First-principles data

crystal  symmetry  theory  remark  wavenumber of the lowest-lying optical phonon at the Brillouin zone centre (negative if imaginary) [cm^-1]
AuRuC2O6  R-3  MACE-MPA-0 (machine-learned potential)  doubtful: it relaxed to a cell whose proportions differ from the given one's by over 8%  31.17